DFT results

- TiRuNiAl(1 1 0) surface (space group P4mm), 6.4 Å thin film: PBEsol WF 4.66 eV
- silicon carbide (SiC) (space group Pmma), (1 0 0) slab, 7.5 Å thin film: PBEsol WF 4.73 eV; vs experimental value: SiC (phase not stated): work function = 3.5 eV (effective Richardson value, thermionic emission)
- Ru2Si(0 0 1) surface (space group Pnma), 11.1 Å thin film: PBEsol WF 4.70 eV
- PtNiSi2 (space group Pmn21), (100) surface, 5.2 Å film: PBE WF 4.52 eV
- MoGaSi (space group P3212), (0001) surface, 13.2 Å film: PBE WF 4.11 eV
- Ti2CN (space group P4/mmm), (110) surface, 8.5 Å film: PBEsol WF 3.66 eV
- Nb3VC2 (space group P3m1), (11-20) surface, 9.3 Å film: PBE WF 3.33 eV
- BiIn2SbTe6 (space group Cm), atomically thin sheet, 2-layer-thick film: LDA (remark: doubtful) WF 5.19 eV
- ZrSnSe4 (space group C2/m), atomically thin sheet, 2-layer-thick film: r²SCAN WF 6.10 eV
- Fe6Co5Ni(0 1 0) surface (space group Cmmm), 5.9 Å thin film: PBEsol WF 4.98 eV
- Li2GaPTe(1 1 0) surface (space group P4/mmm), 10.1 Å thin film: r²SCAN+D3(BJ) WF 4.60 eV
- Ba2AlAs(0 1 0) surface (space group Amm2), 7.6 Å thin film: PBE WF 2.90 eV
- HfSTe (space group P3m1), atomically thin sheet, 4-layer-thick film: LDA WF 4.97 eV
- HfTiTaN3 (space group P3m1), (11-20) surface, 4.6 Å film: r²SCAN WF 3.65 eV
- Hf2N2Se(10-11) surface (space group P-3m1), 8.4 Å thin film: vdW-DF WF 3.07 eV
- Zr5CN4(1 0 0) surface (space group C2/m), 18.7 Å thin film: PBEsol WF 3.71 eV